α-cristobalite SiO₂(101) slab bearing 4.9 single silanols (≡Si-OH) per square nanometer of surface, band of the skeletal bend at CH bonded to two C and Hf (mixed with the bend of CH bonded to two C and Hf; skeletal bend at Hf bonded to five C, two N and O; the higher in wavenumber of 2 such; 2 modes per cell) at the reacting site after the step O-H* + HfCp(NMe2)3 → O-Hf(C5H5)(NMe2)2* + HNMe2, 1.6 nm² supercell by DFT (PBEsol) (remark: not checked against measurements; the product may have lower forms) → out-of-plane IR intensity per cell 0.5 km/mol
otherwise H-covered Si(110), band of the Si-H stretch of SiH bonded to two Cl and Si (one mode per cell) at the reacting site after the step SiHCl3(g) → SiHCl2* + Cl* (at two bonded surface atoms (bare Si and bare Si)), 1.3 nm² cell by DFT (PBEsol) (remark: not checked against measurements; the product may have lower forms) → out-of-plane IR intensity per cell 0.0 km/mol